| compound | case | functional | result |
|---|---|---|---|
| diamond (C) | substitutional Ga, q = 0, S = 1/2, approximately C_3v symmetry | DD-PBE0 on HSE06 geometries | total spin population on the C atoms 0.92 electrons; total spin population on the Ga atoms 0.08 electrons |
| 4H-SiC | Mo replacing Si, polytype: 4H, site: Si (k), charge: -1, electron spin: 3/2, symmetry: ~Cs | r2SCAN on HSE06 geometries | total spin population on the C atoms 0.52 electrons; total spin population on the Mo atoms 1.86 electrons; total spin population on the Si atoms 0.63 electrons |